Calculated properties

Compound  Symmetry  System  Theory  Refractive index at 360 nm  Birefringence at 360 nm
triclinic SiBr₂Cl₄  P1  gap: HSE06, wavelength: 360, thickness: 500  r2SCAN+rVV10 with independent particles and HSE06's gap, at 360 nm  1.71  0.236